First-principles data

| Compound | Symmetry | Method | Incompressibility [GPa] |
|---|---|---|---|
| BaMgSi | No. 62 | PET-OMAD-S (machine-learned potential) | 36 |
| RbCsPtC2 | No. 156 | PBEsol | 39 |
| RhPt2NiAl4 | No. 65 | PET-OMat-S (machine-learned potential) | 177 |
| TbSc4 | Fmmm | PET-OMat-S (machine-learned potential) | 47 |
| In3TeS2 | No. 12 | rVV10 | 26 |
| HfSnS4 | I-4 | PET-OMat-S (machine-learned potential) | 10 |
| In2SnS | I-42d | PET-OMAD-S (machine-learned potential) | 42 |
| LiRhSe2 | No. 164 | PBEsol | 61 |
| Al4BP5 | No. 160 | GFN1-xTB (tight binding) | 81 |
| AsSe5F | P1 | HSE06+D3(BJ) | 16 |
| half-Heusler TiPdGe | - | AM05 | 149 |
| Pd5Ni | No. 123 | MACE-MPA-0 (machine-learned potential) | 153 |
| Pd3Cd2 | No. 139 | PBEsol | 148 |
| CuAg2SnTe4 | No. 121 | SevenNet-l3i5 (machine-learned potential) | 38 |
| CdSnPAs | I212121 | PBEsol | 59 |
| Ba4SiP | No. 123 | MACE-MPA-0 (machine-learned potential) | 28 |